DFT results

When BaMg2AgGe (I4mm) is calculated with DFT (r2SCAN), the average interband ε₂ between 800 and 2500 nm is 14.

We ran DFT (r2SCAN) on Ca4InSi3 (Pmm2) and found that its average interband ε₂ between 800 and 2500 nm is 8.3.

When Be2 Ca1 Ge2 (No. 129) is calculated with DFT (r2SCAN), the average interband ε₂ between 800 and 2500 nm is 14.

When Ir1 Ni1 Ti4 (No. 123) is calculated with DFT (r2SCAN), the average interband ε₂ between 800 and 2500 nm is 39.

When Au3 Ni1 Sc2 (No. 99) is calculated with DFT (r2SCAN), the average interband ε₂ between 800 and 2500 nm is 15.

When Al2 Bi1 Pd9 (No. 123) is calculated with DFT (r2SCAN), the average interband ε₂ between 800 and 2500 nm is 42.

When In2 Mg2 Ni1 (No. 141) is calculated with DFT (r2SCAN), the average interband ε₂ between 800 and 2500 nm is 33.

When Y4GeSe3 (I4/mmm) is calculated with DFT (r2SCAN), the average interband ε₂ between 800 and 2500 nm is 5.4.

When Zr2As5 (Cmcm) is calculated with r2SCAN+rVV10, the average interband ε₂ between 800 and 2500 nm is 31.

When Ag4 Au2 In1 (No. 12) is calculated with DFT (r2SCAN), the average interband ε₂ between 800 and 2500 nm is 18.

We ran DFT (r2SCAN) on La2TiPt4Si3 (P-4m2) and found that its average interband ε₂ between 800 and 2500 nm is 30.

We ran DFT (r2SCAN) on Al4 Pt1 Ru3 (No. 47) and found that its average interband ε₂ between 800 and 2500 nm is 21.

We ran DFT (r2SCAN) on Ca2Os3B5 (C2) and found that its average interband ε₂ between 800 and 2500 nm is 15.

We ran r2SCAN+rVV10 on Ba2 Bi1 Ge2 (No. 65) and found that its average interband ε₂ between 800 and 2500 nm is 18.

We ran DFT (r2SCAN) on As1 Bi1 Sc2 Zr2 (No. 107) and found that its average interband ε₂ between 800 and 2500 nm is 34.

When In1 Pt2 Zr2 (No. 127) is calculated with DFT (r2SCAN), the average interband ε₂ between 800 and 2500 nm is 36.

When Ir5 Ti4 Zn1 (No. 123) is calculated with DFT (r2SCAN), the average interband ε₂ between 800 and 2500 nm is 32.

When C1 Fe1 Mn2 Ta1 (No. 123) is calculated with DFT (r2SCAN), the average interband ε₂ between 800 and 2500 nm is 20.

We ran DFT (r2SCAN) on Bi1 Mg2 Pd8 (No. 71) and found that its average interband ε₂ between 800 and 2500 nm is 41.

When Ge1 In2 Pt2 Rh1 Y3 (No. 38) is calculated with DFT (r2SCAN), the average interband ε₂ between 800 and 2500 nm is 25.

We ran DFT (r2SCAN) on Rh6 Sc1 Si4 (No. 187) and found that its average interband ε₂ between 800 and 2500 nm is 34.

We ran DFT (r2SCAN) on Cu1 Fe2 Pt1 (No. 123) and found that its average interband ε₂ between 800 and 2500 nm is 39.

We ran DFT (r2SCAN) on Mn1 Nb1 Ni1 Pt1 (No. 47) and found that its average interband ε₂ between 800 and 2500 nm is 36.

We ran DFT (r2SCAN) on Al2 Ca2 Ga1 (No. 12) and found that its average interband ε₂ between 800 and 2500 nm is 25.